DFT results

Crystal; Space group; System; Method; Remark; Result
ordered Hf0.5Zr0.5O2; Pc; Cu at the Hf position, spin magnetic moments of 4 and 3 μB in charge states +1 and 0, respectively; HSE06; "one charge is never the lowest (negative U); the same atoms are lower as another defect; the spin is unsure"; "mass-weighted displacement ΔQ between charge states +1 and 0 2.81 amu^½ Å; maximum ionic displacement between the +1 and 0 charge states 0.14 Å"
bare AlN(11-20); -; neutral In atom on Al's site, periodic cell with a 1.07 nm² cross section; r2SCAN+rVV10; its k-points omit Γ, so the gap may be too wide; "highest occupied level of the slab (with In in the third atomic layer, relative to vacuum) -6.08 eV; lowest unoccupied level of the slab (with In in the third atomic layer, relative to vacuum) -2.09 eV; highest occupied level of the slab (with In in the fourth atomic layer, relative to vacuum) -6.10 eV; lowest unoccupied level of the slab (with In in the fourth atomic layer, relative to vacuum) -2.10 eV"
the reaction CHCHCHC* + O* → CCHCHC* + OH* on Rh(111); -; -; optB88-vdW//rev-vdW-DF2; the same calculation in rev-vdW-DF2 missed its lab check; E_act vs. separately adsorbed reactants 1.40 eV
alpha-Al2O3; R-3c; complex of C at the Al position and an O self-interstitial, ground-state configuration in each charge state; DD-r2SCAN; not checked against measurements; "lowest principal value of the elastic dipole tensor for q = +1, EF = E_VBM (positive = expansive) 11.2 eV; intermediate principal value of the elastic dipole tensor (positive = expansive) for charge state +1, Fermi level at the VBM 15.7 eV; elastic dipole tensor, max. principal value (q = +1, EF at VBM, > 0 for expansion) 19.9 eV"